OH- and H-passivated Ge(100)-2×1 (one of each per dimer, OH lining one side of the row and H the other), Zn atom (in C2H5Zn; bonded to C, and to 2 O of the surface) of reacted ZnEt2 (split into C2H6OZn (with OH from the slab, on O) and C2H5 (on Ge)), 0.78 nm⁻² coverage
functional: r2SCAN+rVV10
remark: other products may be lower
Zn-C bond distance: 1.93 angstrom
shortest Zn–O bond length to the surface: 1.84 angstrom
longest Zn–O bond length to the surface: 2.14 angstrom
Δz above the uppermost heavy atom of the adsorbate-free surface: 0.6 angstrom

Ru(0001) with one hcp-bound O atom per four top-layer Ru atoms (2×2 periodicity), Zn atom (in CH3Zn; bonded to C, and to 3 Ru of the surface) of reacted ZnMe2 (split into CH3Zn (on Ru) and CH3 (on Ru)), 0.99 nm⁻² coverage
functional: r2SCAN+rVV10
remark: other products may be lower
Zn-C bond distance: 1.93 angstrom
shortest Zn–Ru bond length to the surface: 2.62 angstrom
longest Zn–Ru bond length to the surface: 2.68 angstrom
Δz above the uppermost heavy atom of the adsorbate-free surface: 1.1 angstrom

bare wurtzite ZnO(10-10) surface, Zn atom (in C2H5Zn; bonded to C, and to O of the surface) of the adsorbed product of the step ZnEt2 → ZnEt* + Et*, 0.75 nm⁻² coverage
functional: r2SCAN+rVV10
remark: the product may have lower forms
Zn-C bond distance: 1.92 angstrom
adsorbate–surface Zn–O bond length: 1.85 angstrom
Δz above the uppermost heavy atom of the adsorbate-free surface: 1.5 angstrom